{"compound": "amorphous InGaZnO4", "system": "In atom (bonded to 5 O; 3.82 Å from the defect) at interstitial H (charge +1; as a hydroxyl; nearest metals In at 2.5 Å, In at 2.7 Å, In at 2.7 Å, Ga at 2.7 Å and Ga at 2.8 Å)", "method": "r2SCAN", "remark": "such values missed their lab check, which had only other elements; a learned potential made the glass", "nuclear quadrupole interaction constant C_Q(¹¹⁵In) [MHz]": 247, "quadrupole asymmetry parameter η": 0.50}